[BLYP+D3(BJ)] NaGaAs in C2/m, 6 GPa (remark: without LO-TO splitting): highest-frequency Γ mode without LO–TO splitting = 296 cm⁻¹
[r²SCAN+rVV10] Au2HgGeS2Se2 in C2: calculated Eg^dir = 1.547 eV
[GGA-PBEsol] AuAlS2 in C2: unit-cell parameter a = 8.521 Å, length of lattice vector b = 9.196 Å, c-axis lattice parameter = 6.093 Å, crystallographic density Dx = 5.553 g cm⁻³, mean nearest-neighbor separation = 2.283 Å, lattice parameter β (conventional cell) = 133.8 deg
[MACE-MPA-0+D3(BJ) (machine-learned potential)] ordered YAl0.25Ga0.75O3 in P-1: Hill shear modulus = 92.99 GPa, Hill-averaged Young's modulus = 240.1 GPa, frequency of the highest optical mode at Γ in the computed cell = 675.2 cm⁻¹, YGaO3–YAlO3 mixing energy (Pnma endmembers as reference) = 4.925 meV per atom, VRH Poisson's ratio = 0.291, isotropic aggregate VP = 7.286 km/s
[vdW-DF] ZnAl3 in C2/m: volume per atom = 16.9 A^3/atom
[TM] Rb3ClI2 in P-3m1: calculated band gap = 3.89 eV
[GGA-PBEsol] Ca2CdZn3Se6 in P3m1: average electron effective mass = 0.13 m₀
[PET-OMat-S (machine-learned potential)] TaNi in P4/nmm: elastic stiffness coefficient c44 = 96.92 GPa, VRH Poisson's ratio = 0.347, isotropic aggregate VP = 4.653 km/s, shear sound speed (polycrystalline) = 2.252 km/s, θD from the mean sound velocity = 308.7 K